[PBE] Pt₃NiSi₄ in Pm, (001) in-plane biaxial strain of -0.5%: D(E) averaged from about 0.2 eV below to about 0.2 eV above E_F = 0.294 states/eV per atom, energy relative to the unstrained structure = 0.650 meV atom⁻¹, mean in-plane stress (negative in compression) = -1.305 GPa
[revPBE] NiAg₃ in P4/mmm (remark: doubtful): D(E) averaged from about 0.2 eV below to about 0.2 eV above E_F = 0.549 states/eV per atom
[PBEsol] WGe₂ in I4/mmm, (100) in-plane biaxial strain of +0.5%: D(E) averaged from about 0.2 eV below to about 0.2 eV above E_F = 0.291 states/eV per atom, avg. Fermi velocity v_F = 4.705 10⁵ m/s, energy relative to the unstrained structure = 0.807 meV atom⁻¹, mean in-plane stress (negative in compression) = 1.873 GPa
[PBE] ordered PdGe₀.₅Si₀.₅ in P2₁/m: D(E) averaged from about 0.2 eV below to about 0.2 eV above E_F = 0.258 states/eV per atom
[PBEsol] FePtNi₆ in Fm3̄m, -3% [111] uniaxial strain: D(E) averaged from about 0.2 eV below to about 0.2 eV above E_F = 1.127 states/eV per atom, electron spin polarization in an energy window around E_F = -67.19 %, largest local magnetic moment (spin contribution) = 2.951 μB, energy relative to the unstrained structure = 12.06 meV atom⁻¹, longitudinal stress in uniaxial tension (+) or compression (−) = -11.59 GPa
[PW91] Gd2AuSn4 in P-4m2: D(E) averaged from about 0.2 eV below to about 0.2 eV above E_F = 0.446 states/eV per atom, electron spin polarization in an energy window around E_F = -3.22 %, largest local magnetic moment (spin contribution) = 7.135 μB
[r2SCAN] MoCu₅ in Cm: D(E) averaged from about 0.2 eV below to about 0.2 eV above E_F = 0.564 states/eV per atom
[LDA] Ge2SbGaTe5 in P3m1, +1% biaxial strain in the (0001) plane (remark: doubtful): D(E) averaged from about 0.2 eV below to about 0.2 eV above E_F = 0.256 states/eV per atom